Calculated properties

hydroxylated β-Ga2O3(010) (5.8 terminal OH/nm², 5.8 bridging OH/nm²), band of the torsion of OH bonded to Ga (the higher in wavenumber of 2 such; 2 modes per cell), 1.4 nm² cell; PBEsol (remark: not checked against measurements; rough, from few k-points); infrared band strength per cell, summed over the two in-plane axes: 20 km/mol
(101) surface of α-cristobalite SiO2 with 4.9 Q³ silanols/nm², band of the symmetric Si-O stretch of O bonded to C and Si (mixed with the motion of the slab's own bonds; the lower in wavenumber of 2 such; one mode per cell) at the reacting site after the step O-H* + SiPh(OMe)3 → O-SiPh(OMe)2* + MeOH, 1.6 nm² cell; PBEsol (remark: not checked against measurements; the product may have lower forms; less sure, as it couples to atoms that were held); per-cell infrared absorption intensity for light polarized normal to the surface: 0.1 km/mol
β-Si3N4(0001) with 6.0 NH2 and 6.0 NH per nm², band of the wag of NH2 bonded to two Si (one mode per cell) at the reacting site after the step N-H* + MoF6 → N-MoF5* + HF, 1.5 nm² cell; r2SCAN+rVV10 (remark: not checked against measurements; the product may have lower forms); per-cell infrared absorption intensity for light polarized normal to the surface: 13 km/mol
hydroxylated α-Al2O3(0001) with terminal and bridging OH densities of 5.1 and 5.1 nm⁻², band of the Al-O stretch of OH bonded to Al (mixed with the motion of the slab's own bonds; 7 modes per cell), 1.4 nm² cell; PBEsol (remark: not checked against measurements); per-cell infrared absorption intensity for light polarized normal to the surface: 230 km/mol
(2×1) Si(001) with H termination everywhere else, band of the Ge-H stretch of GeH2 bonded to two Si (the lower in wavenumber of 2 such; one mode per cell) at the reacting site before the step Cl* + H* → HCl(g) (with both atoms from the first of two neighbouring top atoms that aren't dimerised (SiH-Cl and GeH-H); each site atom also has an outer H), 2.4 nm² cell; PBEsol (remark: not checked against measurements); per-cell infrared absorption intensity for light polarized normal to the surface: 5.3 km/mol
AlN(10-10), with one NH2 on each top Al and one H on each top N, band of the rock of NH2 bonded to Al (mixed with the Al-N stretch of NH2 bonded to Al; 6 modes per cell) at the reacting site before the step N-H* + MoO2Cl2 → N-MoO2Cl* + HCl, 0.9 nm² cell; r2SCAN+rVV10 (remark: not checked against measurements); per-cell infrared absorption intensity for light polarized normal to the surface: 36 km/mol
clean Si0.75Ge0.25(001)-2×1, band of the antisymmetric stretch of H bonded to two Si (one mode per cell) at the reacting site after the step Si2H6(g) → Si2H5* + H* (at the two atoms of one dimer (bare Si and bare Si)), 2.4 nm² cell; rev-vdW-DF2 (remark: not checked against measurements; the product may have lower forms); per-cell infrared absorption intensity for light polarized normal to the surface: 78 km/mol
hydroxylated monoclinic HfO2(-111), with 2.3 terminal OH and 2.3 bridging OH per nm², band of the bend of OH bonded to two Hf (the 2nd highest in wavenumber of 4 such; one mode per cell) at the reacting site after the step O-H* + SiMe3(NMe2) → O-SiMe3* + HNMe2, 1.3 nm² cell; rev-vdW-DF2 (remark: not checked against measurements; the product may have lower forms); per-cell infrared absorption intensity for light polarized normal to the surface: 35 km/mol
otherwise H-covered 4H-SiC(0001), band of the bend of SiH bonded to three C (2 modes per cell) at the reacting site before the step Cl* + H* → HCl(g) (at two neighbouring top atoms (Si-Cl and Si-H)), 1.0 nm² cell; PBEsol (remark: not checked against measurements; less sure, as it couples to atoms that were held; rough, from few k-points); infrared band strength per cell, summed over the two in-plane axes: 670 km/mol
(111)-oriented bixbyite In2O3 with a hydroxylated surface (bridging OH: 3.4 nm⁻²), band of the O-H stretch of OH bonded to two In (3 modes per cell), 1.8 nm² cell; PBEsol (remark: not checked against measurements); per-cell infrared absorption intensity for light polarized normal to the surface: 46 km/mol
bare Al(111), band of the Al-Cl stretch of Cl bonded to Al (one mode per cell) at the reacting site after the step MoOCl4 → MoOCl3* + Cl*, 1.1 nm² cell; r2SCAN+rVV10 (remark: not checked against measurements; the product may have lower forms); per-cell infrared absorption intensity for light polarized normal to the surface: 8.0 km/mol
(2×1)-reconstructed Si0.5Ge0.5(100) surface with each dimer atom capped by a single H, band of the bend of GeH bonded to Ge and two Si (mixed with the bend of GeH bonded to two Ge and Si; 4 modes per cell), 1.2 nm² cell; rev-vdW-DF2 (remark: not checked against measurements; one random arrangement of the alloy); per-cell infrared absorption intensity for light polarized normal to the surface: 0.9 km/mol
(2×1) phase of H-covered Ge(001), band of the twist of GeH2 bonded to two Ge (mixed with the wag of GeH2 bonded to two Ge; 2 modes per cell) at the reacting site before the step H* + H* → H2(g) (with both atoms from the first of two neighbouring top atoms that aren't dimerised (GeH-H and GeH-H); each site atom also has an outer H), 2.6 nm² cell; PBEsol (remark: not checked against measurements; rough, from few k-points); infrared band strength per cell, summed over the two in-plane axes: 530 km/mol
pristine Ru(0001) slab, band of the C-C stretch of CH bonded to two C and Ru (mixed with the bend of CH bonded to two C and Ru; the 3rd highest in wavenumber of 4 such; one mode per cell) at the reacting site after the step aniline → NHPh* + H* (aniline dissociates at a bond to H), 1.0 nm² cell; rev-vdW-DF2 (remark: not checked against measurements; the product may have lower forms); per-cell infrared absorption intensity for light polarized normal to the surface: 0.0 km/mol